Compound	Symmetry	System	Method	Remark	Electron affinity χ [eV]
Mo3Nb2S7Se3	Cm	2D slab, 1L	HSE06+D3(BJ)	doubtful	5.79